Computed values

PBEsol run on As2STe2, sheet (remark: doubtful) finished: hole mass (harmonic mean over directions) = 0.387 m_e
SevenNet-l3i5 (machine-learned potential) run on rhombohedral SrAl2ZrO6 (space group #155) finished: lowest optical phonon at the zone centre (negative if imaginary) = -212.0 cm⁻¹